Hf2CuGe, thin (010)-oriented layer, approximately 8 Å thick, indexed in the ordered unit cell, with Au on the outermost Cu sites
functional: r²SCAN
density of electronic states g(E) within roughly 0.2 eV on either side of the Fermi level: 0.732 states/eV per atom

NbWS2Se2 in C2/m, no. 12, freestanding sheet, 2 layers thick
functional: rVV10
density of electronic states g(E) within roughly 0.2 eV on either side of the Fermi level: 0.559 states/eV per atom

RhNi3 in Pm-3m, no. 221, (111) facet, d_slab = 6.2 Å
functional: rVV10
density of electronic states g(E) within roughly 0.2 eV on either side of the Fermi level: 1.690 states/eV per atom
spin polarization near the Fermi level: -62.32 %
highest spin moment of any atom: 0.972 Bohr magnetons
magnetocrystalline anisotropy per atom (positive favours an easy axis over an easy plane): 0.063 meV/atom
MAE per unit area of the film (positive for easy axis): 0.526 mJ/m²
orbital moment of the most magnetic element: 0.077 Bohr magnetons

Ti5Au2Al in I4/mmm, no. 139, (100) facet, d_slab = 10.0 Å
functional: HSE06
density of electronic states g(E) within roughly 0.2 eV on either side of the Fermi level: 0.604 states/eV per atom

NbSn2 in I4/mmm, (100) surface, 9.1 Å film
functional: LDA
density of electronic states g(E) within roughly 0.2 eV on either side of the Fermi level: 0.855 states/eV per atom

USbS in P4/nmm, no. 129
functional: OFR2
density of electronic states g(E) within roughly 0.2 eV on either side of the Fermi level: 1.181 states/eV per atom
spin polarization near the Fermi level: 69.49 %
highest spin moment of any atom: 2.450 Bohr magnetons

NbW6Mo5 in Immm, no. 71, (001) facet, d_slab = 20.1 Å
functional: BEEF-vdW
remark: doubtful
density of electronic states g(E) within roughly 0.2 eV on either side of the Fermi level: 0.613 states/eV per atom

CaMg2Cu4 in I4/mmm, no. 139, (100) facet, d_slab = 9.9 Å
functional: HSE06
remark: doubtful
density of electronic states g(E) within roughly 0.2 eV on either side of the Fermi level: 0.355 states/eV per atom

W4Mo4Cr in Fmmm, no. 69, (110) facet, d_slab = 8.0 Å
functional: HSE12s
density of electronic states g(E) within roughly 0.2 eV on either side of the Fermi level: 0.716 states/eV per atom

YHf4Co5 in P4/mmm, no. 123
functional: r²SCAN
density of electronic states g(E) within roughly 0.2 eV on either side of the Fermi level: 0.385 states/eV per atom
spin polarization near the Fermi level: 64.03 %
highest spin moment of any atom: 1.421 Bohr magnetons

HfCu2In, thin (110)-oriented layer, thickness of about 9 Å, with substitution of the outermost Cu by Ni
functional: HISS
density of electronic states g(E) within roughly 0.2 eV on either side of the Fermi level: 0.455 states/eV per atom

Au5Zn2 in C2/c, no. 15, (001) facet, d_slab = 11.0 Å
functional: PBEsol
density of electronic states g(E) within roughly 0.2 eV on either side of the Fermi level: 0.294 states/eV per atom

ordered W0.5Mo0.5Al in P4mm, no. 99
functional: r²SCAN+rVV10
density of electronic states g(E) within roughly 0.2 eV on either side of the Fermi level: 0.421 states/eV per atom
average Fermi velocity: 5.027 10⁵ m/s

Nb6VPd in I4/mmm, no. 139
functional: SG4
density of electronic states g(E) within roughly 0.2 eV on either side of the Fermi level: 0.946 states/eV per atom

Rh in R-3m, no. 166, (0001) facet, d_slab = 19.6 Å
functional: rev-vdW-DF2
density of electronic states g(E) within roughly 0.2 eV on either side of the Fermi level: 1.614 states/eV per atom

Hf4CN3 in P4/mmm, (110) surface, 6.8 Å film
functional: r²SCAN
remark: doubtful
density of electronic states g(E) within roughly 0.2 eV on either side of the Fermi level: 0.189 states/eV per atom